Simulation summary

Compound & Symmetry & Case & Method & Remark & Result \\
\hline
amorphous Ga-Zn oxide (Ga:Zn = 5:1) & - & Ga atom (with a share of the trapped electrons; neighbours O at 1.84, 1.95 and 1.95 Å; nearest metal Ga at 2.41 Å; 2.42 Å from the defect) at interstitial H (charge -1; as a hydroxyl; nearest metals Ga at 2.3 Å, Ga at 2.4 Å, Ga at 2.4 Å, Ga at 2.9 Å and Ga at 3.0 Å) & LAK on r²SCAN geometries & such values missed their lab check; a learned potential made the glass; metals trap two of the electrons, and in HSE06 such forms are almost never as stable as charge +1 & ⁷¹Ga quadrupolar coupling constant C_Q -25.5 MHz; η$_{Q}$ 0.81 \\
reaction Al(N(CH3)2)2I* → Al(N(CH3)2)I* + N(CH3)2* on Al-terminated θ-CuAl2(001) & - & - & rev-vdW-DF2 & this method puts whole depositions too far uphill & ΔE of reaction with adsorbates at infinite separation 0.22 eV \\
adsorbate-free monoclinic HfO$_{2}$($\bar{1}$11) surface & - & ordered monolayer of the phosphonic acid C11H23O3P (R-PO(OH)2 → RPO3H* + H*, R = undec-10-enyl, H* on a surface anion), grafting density 4.58 molecules/nm², 2 per simulation cell & optB88-vdW on rev-vdW-DF2 geometries & this kind of calculation missed its lab check; such changes were mostly too negative; a proton has passed between the heads, so the equation gives their average form & coating-induced work function change Δφ from the vacuum level shift under flat-band conditions -1.04 eV \\
cubic Al & Fm$\bar{3}$m & step running along the [010] direction on the (100) facet, no reconstruction, monolayer-high & LDA on rescaled PBEsol geometries & the same calculation in r2SCAN+rVV10 missed its lab check; not converged with the slab's thickness or the k-mesh & step energy per unit length normalized to that of the step along [011] 1.35; isolated-ledge energy per unit length extrapolated from vicinal surfaces with 6.0–14.1 Å wide terraces 62.4 meV/Å \\
reaction Mo((CH3)3CN)2* + O* → Mo(CH3C(CH2)(CH3)N)((CH3)3CN)* + OH* on Mo(321) & - & - & rev-vdW-DF2 & - & breaking C-H bond distance at the TS 1.48 Å; transition-state H–O distance for the bond being formed 1.27 Å; magnitude of the TS imaginary frequency with the slab atoms held fixed 1450 1/cm; q$_{ads}$(TS), net Bader charge -2.31 e; ZPE correction to the forward barrier -0.15 eV \\
calcium-doped tetragonal HfO$_{2}$ (space group P42/nmc) with Ca on 3.12% of its cation sites and compensating vacancies on 1.56% of its O sites & - & in-plane lattice fixed to the polar phase's (111) plane at +3% biaxial strain, most stable orientation of this phase, one Hf$_{31}$CaO$_{63}$ special quasirandom structure & r²SCAN+rVV10 & not checked against measurements; the tetragonal cell is distorted, and is tetragonal only on average & smallest of the three pseudocubic lattice parameters 5.098 Å; length of the middle pseudocubic axis 5.138 Å; longest pseudocubic axis 5.192 Å \\
amorphous ternary oxide containing indium and gallium in a mole ratio of 1 to 2 & - & O atom (bonded to 1 In and 2 Ga; 1.80 Å from the defect) at interstitial H (charge +1; as a hydroxyl; nearest metals Ga at 2.3 Å, In at 2.5 Å, In at 2.5 Å, Ga at 2.7 Å and Ga at 2.9 Å) & LAK on r²SCAN geometries & such values missed their lab check; a learned potential made the glass & ¹⁷O C_Q -4.41 MHz \\
neutral P atom interacting with a neutral Tc atom in vacuum & - & lowest state found, E(AB) − E(A) − E(B) & scalar-relativistic Hartree-Fock & not checked against measurements & interaction energy at a separation of 1.8 Å 2.646 eV; interaction energy at a separation of 2 Å 0.614 eV \\
reaction MoBr$_{3}$(g) + e⁻ → MoBr$_{2}$⁺(g) + Br(g) + 2e⁻ & - & - & ωB97M-V//ωB97X-D3(BJ) & not checked against measurements & thermochemical reaction threshold ΔE(0 K) 11.73 eV \\
a-SiO$_{2}$ (4.1 OH/nm²) & - & band of the umbrella of CH3 bonded to Si (2 modes per cell) at the reacting site after the step O-H* + SiMe3(NMe2) → O-SiMe2(NMe2)* + CH4, cell covering 1.5 square nanometres & r²SCAN+rVV10 & such values missed their lab check in r2SCAN+rVV10; one small patch, and a learned potential made the glass; noisy force constants; the product may have lower forms & intensity-weighted centroid of the harmonic frequencies 1285 1/cm; ν̃_harm with H replaced by ²H 1019 1/cm \\
amorphous 4:2:3 indium-gallium-zinc oxide & - & H atom (of a hydroxyl; nearest O at 0.983 and 1.86 Å; its O has In at 2.11 Å (which has 6 O), In at 2.24 Å (6 O)) at interstitial H (charge -1; as a hydroxyl; nearest metals In at 2.4 Å, In at 2.5 Å, Ga at 2.9 Å, Ga at 2.9 Å and In at 3.1 Å) & HSE06 on r²SCAN geometries & such values missed their lab check, which had only other elements; a learned potential made the glass; it may ionize in a larger cell; metals trap two of the electrons, and in HSE06 such forms are almost never as stable as charge +1; includes a lasting rearrangement of the glass & ²H QCC (C_Q) 0.241 MHz; η$_{Q}$ 0.11 \\
InAl7N8 & Cm & Bi on Al's site, an ordered alloy, on the 2a site with 4 N neighbours at a mean 1.91 Å & HSE & - & zero-phonon line for electron capture in charge state +1 2.31 eV; relaxation energy for electron capture in charge state +1 0.68 eV; mean phonon energy E$_{ph}$ for capture of an electron by the +1 charge state 78 meV; S (Huang–Rhys, lower bound) for e⁻ capture at q = +1 8.7; classical barrier for nonradiative electron capture in the +1 charge state 0.98 eV; vertical emission energy for radiative electron capture by the +1 state 1.63 eV \\
neutral Ne atom interacting with a neutral Xe atom in vacuum & - & lowest electronic state found, interaction energy divided by the bare nuclear Coulomb repulsion & scalar-relativistic r²SCAN & this method missed its lab check on noble gases' repulsion below 80 eV & screening function φ(1.8 Å) 0.00147; screening function φ(2 Å) 0.000863; screening function φ(2.2 Å) 0.000484; screening function φ(2.4 Å) 0.000260; screening function φ(2.6 Å) 0.000134; screening function φ(2.8 Å) 6.43e-05 \\
C54 TiSi$_{2}$ & Fddd & (011) surface on top, [100] current flow, single-crystal, purely diffuse surfaces, axes labelled a shortest, c longest & r²SCAN + a Boltzmann size-effect model & not checked against measurements; its bulk resistivity comes from a calculation that missed its lab check & ρ(295 K) of a square wire, w = h = 5 nm 29.3 μΩ·cm; ρ(295 K) of a square wire, w = h = 10 nm 20.1 μΩ·cm; ρ(295 K) of a square wire, w = h = 20 nm 15.2 μΩ·cm \\
clean TiN(100) & - & reaction phenol → C6H5O* + H* (by C-H scission, with the H going to the surface's N), cell footprint 1.16 nm² & r²SCAN+rVV10 & - & H-N distance of the bond formed in the reaction, in the product geometry 1.03 Å \\
SiCl$_{2}$I$_{2}$/PtSi(011), Si-terminated, axes b < a < c & - & - & rev-vdW-DF2 & this method missed its lab check; a pose with a barely broken bond is lower; some starts fell apart, so it may be short-lived & ΔE$_{ads}$ (negative for stable adsorption) -0.59 eV; E$_{form}$ using HCl, SiH$_{4}$, HI and H$_{2}$ gases as references -3.45 eV \\
SiCl3CH3 adsorbed on Ni/Si-terminated NiSi(111) & - & - & detailed balance with unit sticking on rev-vdW-DF2 & this method missed its lab check on binding energies & log10 of the thermal desorption rate constant k$_{des}$ in s⁻¹ at 200 °C 11.9; log10 of the thermal desorption rate constant k$_{des}$ in s⁻¹ at 300 °C 12.5; log10 of the thermal desorption rate constant k$_{des}$ in s⁻¹ at 400 °C 13.0 \\
(2×2)-O_hcp/Ru(0001) at θ_O = 0.25 & - & intact adsorbed SiMe3(NMe2), 0.99 nm⁻² coverage & r²SCAN on r²SCAN+rVV10 geometries & - & work function after adsorption 4.01 eV \\
the gas-phase dissociation Ti(OH)3 → Ti(OH)2 + OH & - & - & CCSD(T)//ωB97X-D3(BJ) & not checked against measurements & bond dissociation energy at 0 K 5.23 eV \\
the gas-phase oxidative addition Ru(C6H6) + CH3OH → RuH(C6H6)(CH3O) & - & - & ωB97X-D3(BJ) (ωB97X-V for some structures) & - & entropy change from separated reactants to the triplet-path TS at 298 K and 1 bar -137.7 J/(mol K); zero-point correction to the triplet barrier height measured from the separated reactants -9.3 kJ mol⁻¹ \\
gas-phase SnCl$_{3}$(OSiH$_{3}$) fragmenting into SnCl$_{2}$(OSiH$_{3}$) and atomic chlorine & - & - & ωB97M-V//ωB97X-D3(BJ) & not checked against measurements & bond dissociation energy at 0 K 3.60 eV \\
Al(CH3)3 adsorbed on Si(100)-(2×1) with each dimer atom bonded to a single Br & - & coverage 0.85 per nm², reacted: split into AlC2H6Br (with Br from the surface, unbound) and CH3 (on Si), 1 Al-C bond opened & RPBE-D3//r²SCAN+rVV10 & not checked against measurements; counts from the monomer, though the vapour can be largely dimers; other products may be lower & adsorption energy with surface reaction, referenced to the gas-phase molecule (exothermic negative) -1.35 eV \\
hydroxylated m-ZrO$_{2}$($\bar{1}$11) at a bridging OH coverage of 4.5 nm⁻² & - & surface Zr atom (bonded to 6 O, and to Cl of the adsorbate; 1.6 Å below the adsorbate-free surface's top heavy atom; one of 2 alike) beside the adsorbed product of the step O-H* + SiCl4 → O-SiCl3* + HCl, 0.75 nm⁻² coverage & HSE06 ΔSCF on r²SCAN+rVV10 geometries & its lab check passed, but had no case like this; its calibration, in a metal, may not carry over; the product may have lower forms; less sure for a transition metal in a compound & Zr 3d5/2 XPS peak position on a binding-energy scale zeroed at the adsorbate-free surface's vacuum level and calibrated with one measured line 186.12 eV \\
gas-phase ion-pair formation e⁻ + GeMe3I → GeMe3⁺ + I⁻ + e⁻ & - & - & B2GP-PLYP-D3(BJ)//ωB97X-D3(BJ) & not checked against measurements & thermochemical reaction threshold ΔE(0 K) 6.56 eV \\